Calculated properties

| Compound | System | Functional | Remark | Bader charge of Si (ground state) [e] | Bader charge of Si (with the core hole, counting its charge) [e] |
|---|---|---|---|---|---|
| amorphous SiO2 with 4.1 Si-CH3 per nm² | surface Si atom (bonded to 2 O and C, and to O of the adsorbate; 0.1 Å below the adsorbate-free surface's top heavy atom) beside intact adsorbed OH, coverage 0.69 per nm² | r²SCAN on r²SCAN+rVV10 geometries | one small patch, and a learned potential made the glass; at best metastable, as a reacted form is lower; a bond of the surface opens | 3.11 | 2.98 |